SnC$_2$SiO$_8$ (Immm)
functional: PBEsol
mean atomic volume: 9 Å³/atom

NaKGeAs$_2$ (Ima2)
functional: PBEsol
directionally averaged hole effective mass (harmonic mean): 1.364 mₑ

cubic ruthenium diselenide
functional: PBE+D3(BJ)
Hill shear modulus: 100.2 GPa
aggregate Young's modulus Y (VRH): 246.8 GPa
elastic stiffness constant C$_{11}$: 335.0 GPa
elastic stiffness constant C$_{12}$: 62.50 GPa
elastic stiffness constant C$_{44}$: 81.37 GPa

strontium calcium titanium oxide Sr$_2$CaTi$_3$O$_9$ (Cmmm)
functional: LDA
mean atomic volume: 11 Å³/atom

ordered Ge$_{0.25}$Si$_{0.75}$ (C2)
functional: r²SCAN
mean atomic volume: 19 Å³/atom

hafnium zirconium titanium selenide HfZrTi$_2$Se$_8$ (C222), (010) in-plane biaxial strain of -1.5%
functional: PET-OMat-S+D3(BJ) (machine-learned potential)
E(ε) − E(0): 7.022 meV per atom
mean in-plane stress (negative in compression): -3.342 GPa

L10 CuNi (P4/mmm), +3% uniaxial strain along [100]
functional: r²SCAN
mean atomic volume: 11 Å³/atom

In6Se5S, sheet, +1% biaxial strain in its plane
functional: r²SCAN
E(ε) − E(0): 1.558 meV per atom
mean in-plane stress (σ$_{xx}$ + σ$_{yy}$)/2 (negative in compression): 0.741 N/m
directionally averaged hole effective mass (harmonic mean): 3.561 mₑ